First-principles data

At the rev-vdW-DF2 level, Cl substituting for S (site 2 of 3) in TaSnS3Se (P3m1) (1 in 12) (remark: doubtful: it includes the strain energy of another functional's geometry) shows a substitution energy of -0.1 eV.
According to DFT-HSE06, a (110) film of ZnAu2Hf (about 9 Å thick, with manganese in place of the outermost hafnium) has a net moment of 0.6 μB per atom.
At the MACE-MPA-0 (machine-learned potential) level, MnIrSi2 (C2/m) shows a shear modulus (Hill average) of 71.23 GPa, a Young's modulus (Hill average) of 194.2 GPa, an elastic constant C11 of 367.2 GPa, an elastic constant C12 of 206.2 GPa, an elastic constant C13 of 203.0 GPa and an elastic constant C33 of 241.5 GPa.
According to DFT-PBEsol, NiCoTi2Si2 (#26) has a density of states within about 0.4 eV of the Fermi level of 0.724 states/eV per atom, a shear modulus (Hill average) of 110.0 GPa, a Young's modulus (Hill average) of 277.3 GPa, a Poisson's ratio (Hill average) of 0.261, a longitudinal speed of sound in a polycrystal of 7.609 km/s and a transverse speed of sound in a polycrystal of 4.329 km/s.
According to DFT-HSE06, the (001) surface of LaRhIn2 (Cmcm) (11.9 Å film) has a density of states within about 0.2 eV of the Fermi level of 0.525 states/eV per atom.
According to HISS, MgSiPAs(010) surface (#9) (16.5 Å thin film) has a theoretical band gap of 1.9 eV.
At the DFT-PBEsol level, Mn substituting for Ti (next to 8 Ga and 4 Ti) in Ti3Ga5 (Pmmm) (1 in 12) shows a substitution energy of 1.1 eV.
At the TASK level, the (010) surface of SrInClBr2 (P21/m) (7.1 Å film) shows a theoretical band gap of 5.0 eV.
According to DFT-r2SCAN, In6Au3Ba3SiGe2 (#42) has a theoretical band gap of 0.0 eV.
According to DFT-HSE06, SnCu3(10-10) surface (#194) (9.5 Å thin film) (remark: doubtful) has a density of states within about 0.2 eV of the Fermi level of 0.303 states/eV per atom.
At the DFT-PBEsol level, CuScSrTe3 (#11) shows an energy of formation of -1.1 eV per atom.
According to DFT-HSE06, neutral Si on the Se site (4-fold site) in ordered Zr0.5Ti0.5SiSe (#99) (24-atom host supercell, chemical potentials taken from the elemental phases) (remark: doubtful: it includes the strain energy of another functional's geometry) has a defect formation energy of 2.3 eV.
According to DFT-HSE06, Sr2Ga3 (Cmcm) has a theoretical band gap of 0.0 eV.
At the PET-OMat-S (machine-learned potential) level, GaNa4I5 (#12) shows a shear modulus (Hill average) of 8.24 GPa, a Young's modulus (Hill average) of 21.05 GPa, a Poisson's ratio (Hill average) of 0.277, a longitudinal speed of sound in a polycrystal of 2.676 km/s, a transverse speed of sound in a polycrystal of 1.486 km/s and an elastic Debye temperature of 150.1 K.
According to MACE-MPA-0 (machine-learned potential), PdNi3PtLa (#74) has an energy of formation of -0.5 eV per atom.
According to MACE-MPA-0 (machine-learned potential), neutral Al on the Fe site in Al3Fe2 (#139) (iron-rich, 25 atoms/cell) has a defect formation energy of 1.5 eV.
At the HISS level, Au4La(001) surface (#139) (7.2 Å thin film) shows a density of states within about 0.2 eV of the Fermi level of 0.349 states/eV per atom.
At the DFT-PBEsol level, Be4ZnCd3S2Te6 (Fmm2) shows a hole mass (harmonic mean over directions) of 0.269 m_e and an energy of mixing from Be2Cd2STe3 and Be2Zn2STe3 in the Pmm2 structure of 2.012 meV/atom.
At the DFT-r2SCAN level, SrPS4(010) surface (#2) (12.7 Å thin film) shows a theoretical smallest direct gap of 2.609 eV.
According to DFT (LDA), neutral Zn on the Sb site in Zn3SbI3 (#6) (28-atom host supercell, chemical potentials taken from the elemental phases) (remark: doubtful: it includes the strain energy of another functional's geometry) has a defect formation energy of 2.3 eV.
At the DFT-PBEsol level, a neutral Rh vacancy (site 1 of 4) in Sc2TaRh9 (P4/mmm) (48-atom cell, from the pure elements) shows a defect formation energy of 2.7 eV.
At the BEEF-vdW level, a neutral vacant In site (site 3 of 3) in Al3GaIn3N7 (#160) (42-atom simulation cell) (remark: doubtful: the moment doesn't fit the electron count, so bands are partly filled on this k-mesh) shows a theoretical gap between filled and empty levels of 0.000 eV.
According to TM, the (10-10) surface of Rb2AgCoCl6 (P-3m1) (11.8 Å film) has an ionization potential of 5.0 eV.
At the DFT-HSE06 level, substitutional N on the O site (site 1 of 4) in Ru3Ba4O10 (#64) (site fraction 1/20) shows a net spin moment of the cell of 5 μB and a largest spin moment on one atom of 0.778 μB.
At the HISS level, Ag4Au3(100) surface (#12) (12.3 Å thin film) (remark: doubtful) shows a density of states within about 0.2 eV of the Fermi level of 0.226 states/eV per atom.
At the DFT-r2SCAN level, Ge substituting for Si (6-fold site) in Ti2MoC2Si (P3m1) (1 in 8) shows a density of states within about 0.4 eV of the Fermi level of 0.392 states/eV per atom.
According to DFT-HSE06, La substituting for Ca in Ca2RuH6 (Fm-3m) (1 in 8) has a theoretical widest gap near the Fermi level of 3.623 eV and a theoretical gap between filled and empty levels of 0.000 eV.
At the DFT-HSE06 level, substitutional Ga on the Zn site in Zn3Cu4 (#148) (site fraction 1/12) shows a substitution energy of -0.2 eV.
At the DFT (LDA) level, AgAu2Y3Mg3 (#189) (remark: doubtful: it includes the strain energy of another functional's geometry) shows an energy of formation of -0.6 eV per atom.
According to DFT-HSE06, neutral Sr on the Pb site in Pb2SrTe3 (#164) (24-atom host supercell, chemical potentials taken from the elemental phases) has a defect formation energy of -3.0 eV.
According to MACE-MPA-0 (machine-learned potential), In4Ag2PdLa(10-10) surface (#166) (6.7 Å thin film) has a surface energy of 0.7 J/m².
According to DFT-HSE06, a neutral O vacancy in LiScC2O6 (R-3) (30-atom cell) has a theoretical widest gap near the Fermi level of 4.267 eV and a theoretical gap between filled and empty levels of 4.267 eV.